Calculated properties

| compound | case | theory | remark | relative energy (bulk P42/mnm rutile plus free H2O at 0 K taken as zero) [meV per cation] |
|---|---|---|---|---|
| unsupported (001) slab of rutile GeO2 (space group P42/mnm) containing 10 cation layers | (2×2) surface cell of 78 Å², 8 H2O adsorbed per side | r²SCAN+rVV10 | not checked against measurements | -104.9 |